Calculated properties

cubic BAs (space group F-43m), La on B's site
functional: hybrid DFT (HSE06)
highest thermodynamically stable charge state: 1 e
lower limit of the stable charge states: 0.00 e

gaseous WEtCl5⁺, doublet, rearranged, cation of: pentachloro(ethyl)tungsten
functional: ωB97X-D3(BJ)
W partial atomic charge (Hirshfeld): 0.55 e
lowest Hirshfeld (stockholder) charge at any one chlorine centre: 0.01 e
maximum Hirshfeld partial charge among the Cl atoms: 0.11 e
spin population (Hirshfeld) of the tungsten atom: 0.73
minimum Cl atomic spin population (Hirshfeld): 0.01
highest chlorine atomic spin population (Hirshfeld): 0.10

a 5-layer stack of BN in Ab Bc Ca Bc Ca stacking, sites lettered from the bottom, anions in capitals
functional: DFT (LDA)
remark: not checked against measurements; the LDA lacks long-range dispersion
interlayer binding energy per unit area per interface: 10.29 meV Å⁻²

MoF6* → MoF5* + F* on Si-terminated tetragonal MoSi2(112) with 16.9 preadsorbed Si atoms/nm², periodic surface cell of 1.24 square nanometres
functional: r²SCAN+rVV10//rev-vdW-DF2
remark: the same calculation in rev-vdW-DF2 missed its lab check on clean surfaces' barriers; the layer has a lower arrangement that the search missed; the surface itself rearranges; counts from the reactant's rearranged layer; only an estimate, as no saddle converged; further bonds break past the saddle
TS energy vs. gas-phase reactant: -2.81 eV

clean Rh(111) surface, C atom (bonded to 3 H and Si; C-Si 1.87 Å; one of 3 alike) of intact adsorbed SiMe4, θ = 1.01 nm⁻²
functional: r²SCAN ΔSCF on r²SCAN+rVV10 geometries
remark: not checked against measurements; the hole is probably overscreened in this small cell; a charge-transfer final state, so the main line may lie higher
core-level C 1s binding-energy shift (relative to C bonded to 3 H and Si in gaseous SiMe4, after adding the adsorbate-free surface's work function): -0.09 eV
final-state (screening) part of the C 1s shift (relative to C bonded to 3 H and Si in gaseous SiMe4, after adding the adsorbate-free surface's work function): -0.98 eV

amorphous Ga-Zn mixed oxide with a molar Ga-to-Zn ratio of 1:5, Zn atom (neighbours O at 1.78, 1.81 and 2.46 Å; nearest metal Zn at 2.83 Å; 2.32 Å from the defect) at an O vacancy (charge +1; the missing O was bonded to 1 Ga and 2 Zn; nearest metals Ga at 1.7 Å, Zn at 1.9 Å, Zn at 2.3 Å, Zn at 3.3 Å and Zn at 3.6 Å)
functional: DFT (r2SCAN)
remark: a learned potential made the glass; the structure isn't a minimum in HSE06; this form is never the stable one in HSE06
s-orbital spin population in the atom's PAW sphere: -0.004 electrons
p component of the local spin magnetization in the PAW sphere: 0.001 electrons
d contribution to the atomic spin moment inside the PAW sphere: 0.012 electrons

gas-phase dissociative ionization e⁻ + Si(OMe)2 → Si(OMe) + OCH3⁺ (rearranged) + 2 e⁻
functional: PBE0-D3(BJ)//ωB97X-D3(BJ)
remark: not checked against measurements
thermochemical threshold Eth(0 K): 11.90 eV

hexagonal Ru7B3 (space group P63mc, no. 186), geometry optimized at the r²SCAN level
functional: PBEsol + Boltzmann transport with a constant mean free path
remark: not checked against measurements
transverse Lorentz-force magnetoresistance Δρ/ρ (mean over three axes, B × MFP = 100 T nm): 4.0 %
transverse Lorentz-force magnetoresistance Δρ/ρ (mean over three axes, B × MFP = 1000 T nm): 77 %
orbital magnetoresistance with field parallel to current (average of three axes, B times mean free path = 100 T nm): 1.7 %
orbital magnetoresistance with field parallel to current (average of three axes, B times mean free path = 1000 T nm): 23 %

amorphous 3:1:1 indium-gallium-zinc oxide, O atom (bonded to 1 In, 1 Ga and 2 Zn at 1.95 to 2.13 Å), defect-free, melt-quenched sample 2
functional: LAK on r²SCAN geometries
remark: such values missed their lab check; a learned potential made the glass
C_Q (e²qQ/h) of ¹⁷O: 2.96 MHz

a shorted capacitor of tetragonal (P4mm) BaTiO3 (001) between Ir-ended IrAl(001) electrodes, 17 cation planes thick, ending in TiO2, CsCl-type IrAl strained to fit the film, abrupt single-domain model
functional: r²SCAN+rVV10
remark: the same calculation in HSE06 missed its lab check; the electrode is strained by up to 6.2%; carriers spilled into the film in r2SCAN+rVV10, so barriers and fields reflect a pinned band edge, not the interface
φBn at the interface where P points from the electrode into the film: 0.27 eV
electron SBH at the interface on the head side of the polarization vector: -0.26 eV
p-type SBH (polarization away from the interface): 1.95 eV
Schottky barrier for holes ΦBp (P toward the contact): 2.48 eV

gas-phase dissociative electron attachment e⁻ + butyrolactone → C4H5O2⁻ (SMILES O=C1[CH]CCO1) + H, parent molecule: γ-butyrolactone
functional: PBE0-D3(BJ)//ωB97X-D3(BJ)
remark: not checked against measurements
thermochemical threshold Eth(0 K): 2.33 eV

rocksalt SnP
functional: r²SCAN + Boltzmann transport with electron-phonon scattering
remark: this method missed its lab check on Hall coefficients for a constant mean free path
ordinary Hall coefficient R0 in the weak-field limit at 295 K (negative for electron-like carriers): -2.34 ×10⁻¹⁰ m³/C
phonon-limited Hall mobility μH at 295 K: 26 cm²/Vs

gaseous ZrCl(OMe), name: chloro(methoxo)zirconium
functional: ωB97M-V//ωB97X-D3(BJ)
remark: a ground state's spin is unsure
ground state multiplicity M: 3

Zr2Au (space group I4/mmm), r2SCAN structure
functional: PBEsol + Boltzmann transport with a constant relaxation time
remark: the same calculation in r2SCAN missed its lab check on Hall coefficients for a constant mean free path; the lattice has imaginary phonons at 295 K in one or more functionals
ordinary RH at 295 K (H ∥ a, low-field limit, negative if electron-like): 6.17 ×10⁻¹⁰ m³/C
295 K low-field ordinary Hall coefficient (B along c, electrons negative, holes positive): 1.29 ×10⁻¹⁰ m³/C
orientation-averaged normal Hall coefficient at 295 K (low field, negative for n-type conduction): 4.54 ×10⁻¹⁰ m³/C

gaseous InMe(acac), name: (acetylacetonato)(methyl)indium
functional: ωB97M-V//ωB97X-D3(BJ)
remark: not checked against measurements
first vertical ionization energy: 6.92 eV
adiabatic IP: 5.75 eV
vertical electron affinity (VEA): 0.91 eV
adiabatic electron affinity (AEA): 1.55 eV
vertical detachment energy of the anion: 2.16 eV

cubic CoSi2 (space group Fm-3m, no. 225), Mg atom occupying a Co lattice site (Mg_Co)
functional: PBEsol on r²SCAN geometries
remark: not checked against measurements
solution energy of Mg relative to bulk Mg and bulk Co: 3.86 eV